Simulation summary

Q: What does HSE06 give for a neutral gallium vacancy defect (4-fold site) in tetragonal Al<sub>4</sub>Ga<sub>3</sub>ZnCa<sub>2</sub> (space group P-4m2) (30-atom supercell)?
A: The D(E) averaged from about 0.4 eV below to about 0.4 eV above E<sub>F</sub> is 0.257 states/eV per atom.

Task: estimate the PBEsol result for aluminum substituting for zinc (6-fold site) in orthorhombic VZn<sub>2</sub>O<sub>4</sub> (space group Imma) (1/8 substitution).
Answer: D(E) averaged from about 0.4 eV below to about 0.4 eV above E<sub>F</sub> 0.366 states/eV per atom, spin polarization near the Fermi level 90.31 %, cell spin magnetic moment 4.998 μB and largest local magnetic moment (spin contribution) 1.004 μB

Q: What does HSE06 give for the (11-20) rhombohedral AgLaSeTe surface (space group R-3m) (4.7 Å thick film)?
A: The surface energy γ is 0.3 J/m².

Q: What does HLE17 give for sulfur substituting for oxygen in monoclinic europium(II) molybdate (space group C2/c) (1/16 substitution) (remark: doubtful)?
A: The cell spin magnetic moment is 0.000 μB and the largest local magnetic moment (spin contribution) is 6.486 μB.